Computed values

Al₃InAsSb₃ (R3m, no. 160), (112̄0) facet, 17.3 Å film by HSEsol => CBM depth below vacuum 4.16 eV
Zr₃Ge₃N₈ (R3, no. 146), neutral Ge vacancy defect, 28-atom cell by PBE0@PBE (remark: doubtful) => computed width of the largest electronic gap close to E_F 1.281 eV
rock salt ZnO by PBE => theoretical density 6.619 g/cm³, mean Zn–neighbor distance (6 nearest neighbors) 2.169 angstrom; vs experiment: density = 6.91 g/cm³ (rock salt)
InGa₅N₆ (R3, no. 146) by PET-MAD-S 1.6+D3(BJ) (machine-learned potential) => E_f -0.61 eV atom⁻¹
rutile-type IrO₂, neutral interstitial H atom, 24-atom cell by PBE => electronic DOS in a window of about ±0.4 eV centered on the Fermi energy 0.461 states/eV per atom
BaPI (Cc, no. 9), (010) facet, 7.6 Å film by PBE (remark: doubtful: the cells may differ in a second way, such as a distortion that only some of them made, so their differences needn't come from the stated change) => average distance from each atom to its closest neighbor 2.830 angstrom, film thickness (nucleus to nucleus) 7.865 angstrom, minimum atomic pair distance r_min 2.066 angstrom
In₂TeSe (Cm, no. 8), nanosheet, 1 layer by LDA => CBM depth below vacuum 4.30 eV
ThNi₂Ge₂ (I4/mmm, no. 139), Pb substituting for Ge, under +0.75% of biaxial strain in the (001) plane (on the ordered crystal's own axes), 1 in 10 by PBEsol => electronic DOS in a window of about ±0.4 eV centered on the Fermi energy 0.602 states/eV per atom
WMoP₃As (Cm, no. 8) by r²SCAN+rVV10 (remark: doubtful: it includes the strain energy of another functional's geometry) => E_f -0.36 eV atom⁻¹
Na₂HgO₂ (I4/mmm, no. 139), (100) facet, 3.5 Å film by HSE06@PBE => computed smallest direct gap 3.180 eV
CoFe (Imma, no. 74), (001) facet, 4.0 Å film by PBEsol => E_vac − E_F 4.91 eV
AlBSb2 (R3m) by PBEsol => electronic DOS in a window of about ±0.4 eV centered on the Fermi energy 0.112 states/eV per atom
rhombohedral CsGeCl₃ (R3m, no. 160), (112̄0) facet, 7.7 Å film by PBE => surface energy per unit area 0.05 J/m2
GaAlO3 (Cm) by PBEsol => lattice constant a 12.05 angstrom, cell length b 2.978 angstrom, lattice constant c 5.715 angstrom
monoclinic CoGe by PBE => electronic DOS in a window of about ±0.2 eV centered on the Fermi energy 0.556 states/eV per atom
In₄As₂NSb (Pm, no. 6) by PET-MAD-S 1.6 (machine-learned potential) => K_0 61 GPa